{"compound": "melt-quenched amorphous InGaZnO4 (quench rate 270 K/ps)", "system": "O atom (neighbours Zn at 1.89 Å (which has 4 O), Zn at 1.90 Å (4 O), Zn at 1.99 Å (4 O), Zn at 2.10 Å (5 O)), defect-free, quenched sample 6, 1 eV broadening, energy scale calibrated to ZnO's measured peak", "method": "r2SCAN with half a core hole", "remark": "such values missed their lab check; a learned potential made the glass", "X-ray absorption onset E_onset at the O K edge (0.25 Mb criterion) [eV]": 532.14, "spectral centroid Ec of the oxygen K-edge absorption in the range 528 to 548 eV [eV]": 539.22, "energy of the 1st of 4 peaks in the oxygen K-edge X-ray absorption spectrum [eV]": 533.6, "O K-edge absorption peak energy (2nd of 4 peaks) [eV]": 536.0, "photon energy at the 3rd of 4 O K-edge absorption maxima [eV]": 538.3, "photon energy of the 4th of 4 absorption maxima at the oxygen K edge [eV]": 543.2}
{"compound": "a-GaZnO (Ga:Zn = 1:1)", "system": "Zn atom (neighbours O at 1.89, 1.98, 1.99 and 2.20 Å; nearest metal Ga at 2.82 Å; 2.29 Å from the defect) at an O vacancy (charge +2; the missing O was bonded to 2 Ga and 1 Zn; nearest metals Ga at 1.7 Å, Ga at 2.0 Å, Zn at 2.3 Å, Ga at 2.6 Å and Ga at 2.7 Å)", "method": "HSE06 on r2SCAN geometries", "remark": "such values missed their lab check; a learned potential made the glass", "zinc-67 quadrupolar coupling C_Q [MHz]": 30.6, "electric field gradient asymmetry parameter": 0.47}
{"compound": "an extra Zr atom in amorphous Si3N4", "system": "charge +3, mean over cells' lowest sites", "method": "DFT-r2SCAN", "remark": "this method missed its lab check; a learned potential made the glass; the guest binds to a flaw of the glass in some cells", "distance between Zr and the closest atom [Å]": 2.06}
{"compound": "aqueous conversion of [Ba(C3H2O4)(H2O)6] (dodecahedral, singlet, ligand bound by 2 carboxyl O) to [Ba(C3H2O4)(H2O)7] (capped square antiprismatic, singlet, ligand bound by 2 carboxyl O)", "system": "balanced by liquid water; ligand, in any protonation state: malonate", "method": "ωB97M-V/SMD//B3LYP-D4 with 12 explicit outer waters and a learned potential's vibrations", "remark": "not checked against measurements; unsure by about 10 kJ/mol", "standard free energy change ΔG° at 25 °C [kJ mol⁻¹]": 1.0}
{"compound": "gas-phase dissociative ionization e⁻ + YPhCl2 → YPhCl⁺ + Cl + 2 e⁻", "method": "PBE0-D3(BJ)//ωB97X-D3(BJ)", "remark": "not checked against measurements", "thermodynamic energy threshold E_thr at 0 K [eV]": 11.06}
{"compound": "wurtzite GaN", "space_group": "P63mc", "system": "Mn on Ga's site next to interstitial Be, charge +1, Cs symmetry, local vibrational mode: the 3rd highest of 7, mostly of atoms other than the defect's Be, in a phonon gap", "method": "HSE06 at r2SCAN's lattice", "remark": "its lab check passed, but had no case like this", "harmonic wavenumber [cm⁻¹]": 517}
{"compound": "product complex of the gas-phase abstraction Ti(N(CH3)2)2Cl2 + OH → Ti(CH3NCH2)(N(CH3)2)Cl2 + H2O", "system": "doublet", "method": "PW6B95-D3(BJ)//ωB97X-D3(BJ)", "remark": "not checked against measurements", "ΔH(298 K) relative to separated reactants [kJ mol⁻¹]": -243.0}
{"compound": "gaseous C3H6NSb (SMILES [CH3][Sb]([CH3])[C]#N)", "system": "from the crystal with space group C2/c, 4 formula units per primitive cell", "method": "rev-vdW-DF2", "total dipole moment μ_tot [D]": 4.85, "lowest vibrational frequency in the harmonic approximation [cm⁻¹]": 95, "mean bond length ⟨d(Sb–C)⟩ [Å]": 2.169}
{"compound": "a regular Si-Si bond with added H and OH near the interface of Si4O5N2 on Si(001)", "system": "0.1 Å into the amorphous Si4O5N2 from interface 2", "method": "DFT-r2SCAN", "remark": "one site in one model; one charge is only metastable; a lower structure may be missing; its depth differs with its charge; the same calculation in HSE06 missed its lab check", "Fermi energy relative to the Si VBM at which charge states +2 and +1 are equally stable [eV]": -0.14, "Fermi energy relative to the Si VBM at which charge states +2 and 0 are equally stable [eV]": -0.62, "Fermi energy relative to the Si VBM at which charge states +1 and 0 are equally stable [eV]": -1.10}
{"compound": "a-In–Ga–Zn–O with cation ratio In:Ga:Zn = 1:4:1", "system": "O atom (bonded to 1 In and 2 Ga; 2.58 Å from the defect) at interstitial H (charge -1; as H on metal; nearest metals Ga at 1.5 Å, Ga at 2.6 Å, Ga at 2.6 Å, In at 2.9 Å and Zn at 3.2 Å)", "method": "DFT-r2SCAN", "remark": "such values missed their lab check; a learned potential made the glass; usually not the lowest form at this charge; includes a lasting rearrangement of the glass", "¹⁷O quadrupolar coupling constant C_Q [MHz]": 5.24, "electric field gradient asymmetry parameter": 0.35}
{"compound": "baddeleyite-type HfO2", "system": "copper-nitrogen pair (Cu_i–N_O), charge +1, spin 1/2, on the O site with 3 Hf at a mean 2.08 Å, about C1 symmetry", "method": "DD-PBE0 on HSE06 geometries", "N↑ − N↓ summed over all Cu atoms [electrons]": 0.56, "N↑ − N↓ summed over all Hf atoms [electrons]": 0.00, "N↑ − N↓ summed over all N atoms [electrons]": 0.14, "N↑ − N↓ summed over all O atoms [electrons]": 0.29}
{"compound": "cubic In2O3", "system": "hydrogen-zinc pair (H_i–Zn_In), on the In site with 6 O neighbours at a mean 2.19 Å, net spin 1 μB at charge +1 and 0 μB at charge 0, in a metastable form at charge 0", "method": "DFT-HSE06", "remark": "such values missed their lab check", "effective harmonic phonon energy of the q = +1 potential energy curve in the +1/0 configuration coordinate diagram [meV]": 25, "reorganization energy in charge state 0, from the optimized geometry of charge state +1 [eV]": 1.16, "HR factor, q = 0, starting at the q = +1 geometry": 34, "effective harmonic phonon energy of the q = 0 potential energy curve in the +1/0 configuration coordinate diagram [meV]": 30, "free-to-bound emission linewidth at 0 K (electron capture in charge state +1) [eV]": 0.49}
{"compound": "HI adsorbed on the MeCp-precovered Ru(0001) surface (1.9 MeCp/nm²)", "system": "1.59 nm² cell", "method": "r2SCAN+rVV10//rev-vdW-DF2", "remark": "the same calculation in rev-vdW-DF2 missed its lab check on clean surfaces", "Ead (negative = bound) [eV]": -0.90}
{"compound": "amorphous In-Ga-Zn oxide (In:Ga:Zn = 1:2:1)", "system": "O atom (neighbours Ga at 1.95 Å (which has 4 O), Zn at 2.07 Å (3 O), Zn at 2.09 Å (5 O), In at 2.11 Å (4 O); 2.42 Å from the defect) at an O vacancy (charge 0; the missing O was bonded to 1 In, 1 Ga and 1 Zn; nearest metals Ga at 1.6 Å, Zn at 1.8 Å, In at 2.5 Å, Zn at 3.2 Å and Ga at 3.3 Å), 1 eV broadening, energy scale calibrated to ZnO's measured peak", "method": "LAK with a full core hole on r2SCAN geometries", "remark": "such values missed their lab check; a learned potential made the glass", "X-ray absorption onset E_onset at the O K edge (0.25 Mb criterion) [eV]": 531.10, "spectral centroid Ec of the oxygen K-edge absorption in the range 528 to 548 eV [eV]": 538.53, "energy of the 1st of 3 peaks in the oxygen K-edge X-ray absorption spectrum [eV]": 531.5, "O K-edge absorption peak energy (2nd of 3 peaks) [eV]": 534.7, "photon energy at the 3rd of 3 O K-edge absorption maxima [eV]": 541.0}
{"compound": "Ir2Si-terminated MnP-type IrSi(101) / 7.3 O atoms per nm² / Ir2Si-terminated MnP-type IrSi(101) junction", "system": "listed from the bottom up, close-packed rows parallel, the two leads aligned", "method": "PBEsol with spin–orbit coupling + Landauer transport", "remark": "the same calculation in r2SCAN missed its lab check on sharp joins of pure metals; an idealized interface; may not be converged; a lower structure may exist", "specific resistance (resistance × area) [fΩ m²]": 10.8, "electron reflection coefficient R (mean) [%]": 72.8, "area-normalised Landauer conductance, G/A [×10¹⁵ S/m²]": 0.06739}
{"compound": "clean (001) facet of m-WO3", "system": "etch step SOCl2(g) → 2 Cl (each on 1 W) + SO (on 1 O) (SOCl2 breaking its S-Cl bond), 1.08 nm² cell", "method": "ωB97M-V//r2SCAN+rVV10", "remark": "not checked against measurements", "ΔE_ads before reaction (negative if bound) [eV]": -0.66, "ΔE_rxn (separated reactants → product) [eV]": -0.46}
{"compound": "silicon (100) (clean p(2×2) buckled-dimer starting surface, added fluorine coverage 13.5 nm⁻²)", "system": "one impact of a neutral 15 eV Ar atom, incident along the normal, on a line that passes 0.72 Å from F 1.0 Å above the top and 1.81 Å from Si 0.2 Å below the top, slab at 0 K", "method": "RPBE molecular dynamics", "remark": "not checked against measurements; one trajectory, not a mean", "Ar projectile depth at deepest penetration (from the topmost host atom, positive downward) [Å]": -1.25, "largest energy transferred to a single slab atom [eV]": 4.52}
{"compound": "dissociation of adsorbed HCOOH into adsorbed COOH and H on Ir(111) with 1.9 preadsorbed Cp ligands per nm²", "system": "1.61 nm² cell", "method": "harmonic transition-state theory on optB88-vdW//rev-vdW-DF2", "remark": "the same calculation in rev-vdW-DF2 missed its lab check on clean surfaces' barriers; the layer has a lower arrangement that the search missed", "log10 kf(200 °C) in s⁻¹": 8.1, "log10 kf(300 °C) in s⁻¹": 8.9, "log10 kf(400 °C) in s⁻¹": 9.5, "lg(k_rev/s⁻¹) at 300 °C, site-normalised, unit coverages": 2.0}
{"compound": "SnO2 with an amorphous structure", "system": "reaction Sn-O + H2O → Sn-OH + H-O of one molecule with one Sn-O bond, at one 1.93 Å bond picked for a low transition state, with the attacked Sn bonded to 5 O, and the leaving O to 2 Sn at an angle of 128° to the bond, at the transition state", "method": "r2SCAN+rVV10", "remark": "a learned potential made the glass; the attacked bond doesn't fully break", "partial-Hessian imaginary frequency (remaining host atoms fixed) [cm⁻¹]": 238, "Sn···O separation of the attacked centre and the leaving atom [Å]": 2.02, "distance of the molecule's oxygen atom from the attacked tin atom [Å]": 2.11, "distance between the O of the molecule and the transferred H [Å]": 1.09, "interatomic distance between the departing O and the migrating H [Å]": 1.35}
{"compound": "clean ZrN(100) surface after uptake of 1.2 H atoms/nm²", "system": "removal of one surface atom as ZrH(g), 0.84 nm² cell", "method": "r2SCAN+rVV10", "remark": "not checked against measurements; an upper bound", "ΔE_rem (minimum over sites found, any ligands supplied by the surface) [eV]": 8.63}
{"compound": "monoclinic ZrO2", "space_group": "P21/c", "system": "titanium-hafnium pair (TiZr–HfZr), charge -1, spin 1/2, about C1 symmetry, nucleus: O with 1 Hf at 2.12 Å, 1 Ti at 2.18 Å and 2 Zr at 2.23 Å, 2.18 Å from the atom with the most spin", "method": "DFT-HSE06", "¹⁷O isotropic hyperfine coupling constant [MHz]": 1.57, "A_dip(¹⁷O) (A∥ = A_iso + 2A_dip) [MHz]": -2.08, "nuclear quadrupole coupling constant of ¹⁷O [MHz]": 0.72, "asymmetry parameter η": 0.65, "net spin within the atom's Voronoi cell [electrons]": 0.014, "spin-up minus spin-down p occupation in the atom's PAW sphere [electrons]": 0.001}
{"compound": "InP (F-43m) with C on 1.56% of the In sites (3.1×10²⁰ cm⁻³)", "system": "periodic array of neutral dopants, at the undoped r2SCAN+rVV10 lattice, site symmetry 3m, no spin-orbit coupling", "method": "TASK on r2SCAN geometries", "remark": "not checked against measurements; another form is close in energy, and other methods may prefer it", "change in VBM energy due to doping, with the host atom cores as reference [eV]": -0.004, "spectral weight PKm(k) of the valence band edge state [%]": 81, "C-projected weight of the valence-band edge [%]": 0.8, "valence band edge spin splitting (minority minus majority) [eV]": 0.027}
{"compound": "Bi substituting for Ta in amorphous Ta50N32O18", "system": "mean over sites", "method": "PBEsol on r2SCAN geometries", "remark": "not checked against measurements; a learned potential made the glass; some hops differ from the host atom's; only 2 sites gave a value; sites were chosen for an easy hop of the host's atom", "vacancy binding energy, Eb, with a neighbouring Ta vacancy (positive if attractive) [eV]": 0.12}
{"compound": "ionization of [As(C6H4O2)(OH)] in water to its conjugate base [AsO(C6H4O2)]⁻ and H⁺", "system": "ligand, in any protonation state: catecholate", "method": "r2SCAN-D4/SMD//B3LYP-D4 with no outer waters and a literature proton hydration energy", "remark": "the same calculation in ωB97M-V/SMD missed its lab check; the method's mean absolute error on like measurements is 4.0 log units", "−log Ka at 25 °C": 10.2}
{"compound": "NbC", "space_group": "Fm-3m", "system": "interstitial zinc diffusion", "method": "DFT-r2SCAN", "Bader charge on Zn at the saddle point [e]": 0.44, "Zn magnetic moment at the saddle point [μ_B]": 0, "relaxation volume at the saddle point [Å3]": 19.6, "minimum Zn-C distance at the transition state [Å]": 1.83, "minimum Zn-Nb distance at the transition state [Å]": 2.21}
{"compound": "RhCl3 + Ga(CH3)3 → Rh(CH3)Cl2 + Ga(CH3)2Cl (gas-phase ligand exchange)", "method": "ωB97X-D3(BJ)", "remark": "a ground state's spin is unsure", "entropy change of the reaction at 298 K and 1 bar [J/(mol K)]": 13.7, "ΔZPE of reaction [kJ mol⁻¹]": 3.3}
{"compound": "a-InGaO (In:Ga = 1:1)", "system": "O atom (neighbours Ga at 1.98 Å (which has 5 O), In at 2.15 Å (6 O), In at 2.17 Å (6 O), In at 2.25 Å (5 O); 2.03 Å from the defect) at an O vacancy holding one H (charge +1; as H on metal; the missing O was bonded to 2 In and 2 Ga; nearest metals Ga at 1.6 Å, In at 2.2 Å, In at 2.3 Å, Ga at 2.6 Å and Ga at 3.6 Å)", "method": "DFT-r2SCAN", "remark": "such values missed their lab check; a learned potential made the glass", "¹⁷O quadrupolar coupling constant C_Q [MHz]": 2.74, "electric field gradient asymmetry parameter": 0.74}
{"compound": "single hydrogen atom substituted into the platinum lattice 4.6 Å beneath the (111) face", "system": "H sits at the side of the vacancy, whose formation is included", "method": "rev-vdW-DF2", "vertical offset of H above the highest atoms of the clean substrate [Å]": -3.26, "deviation of the hydrogen atom from the regular lattice position [Å]": 1.31, "shortest H–Pt distance [Å]": 1.83, "Bader charge of the hydrogen atom [e]": 0.04, "maximum host-atom displacement [Å]": 0.12}
{"compound": "initially bare tetragonal SrTiO3(001), SrO-ended, after replacing 14.9 O per nm² by S", "system": "reaction O(surface) + 1/2 S2(g) → S(surface) + 1/2 O2(g), 1.21 nm² cell", "method": "HSE06//r2SCAN+rVV10", "remark": "not checked against measurements; a rebuilt layer, which a real surface needn't reach; the slab may be too thin", "average reaction energy from zero to this coverage [eV]": 1.92}
{"compound": "Zn7MgSe8", "space_group": "F-43m", "system": "carbon substitutional on selenium (CSe), an ordered alloy, on the 16e site with 3 Zn + 1 Mg neighbours at a mean 2.47 Å", "method": "DFT-HSE06", "remark": "the host's gap may be too narrow", "(-/2-) thermodynamic transition level above the valence band edge [eV]": 1.84, "(-/2-) thermodynamic transition level below the conduction band edge [eV]": 0.66}
{"compound": "the reaction SiH2Cl2* → SiH2Cl* + Cl* on Si-terminated C54-TiSi2(111) precovered with 15.4 F per nm²", "system": "1.36 nm² cell", "method": "RPBE//rev-vdW-DF2", "remark": "the layer has a lower arrangement that the search missed; the surface itself rearranges; counts from the reactant's rearranged layer; may include a further rebuilding of the surface; it binds differently on the clean surface; the clean surface's value is doubtful", "change in apparent activation energy relative to the clean surface, both measured from the gas phase [eV]": 2.48}
{"compound": "BN", "space_group": "F-43m", "system": "silicon-carbon pair (SiB–CN), charge 0, atom: B with 1 C at 1.55 Å and 3 N at 1.56 to 1.59 Å, 1.5 Å from the defect", "method": "PBEsol ΔSCF on r2SCAN geometries", "remark": "such values missed their lab check, which had only other elements", "B 1s core-level shift relative to the perfect crystal [eV]": -1.04}